First-principles data

Task: estimate the r²SCAN result for an O atom (neighbours Zn at 1.93 Å (which has 4 O), In at 2.05 Å (4 O), In at 2.21 Å (5 O), In at 2.59 Å (5 O); 3.42 Å from the defect) at an O vacancy holding one H (charge +1; as H on metal; the missing O was bonded to 2 In and 1 Ga; nearest metals In at 2.1 Å, In at 2.2 Å, Ga at 2.9 Å, Zn at 3.8 Å and Zn at 4.1 Å) in amorphous InGaZnO4 of low density (5.53 g/cm³) (remark: not checked against measurements; a learned potential made the glass; without the cell's charged background, about 0.2 eV higher per unit of positive charge; with the core hole its sign may differ).
Answer: initial-state O 1s core-level binding energy shift relative to the O average in the defect-free film -0.07 eV and defect-induced initial-state shift in the O 1s binding energy of the same atom 0.19 eV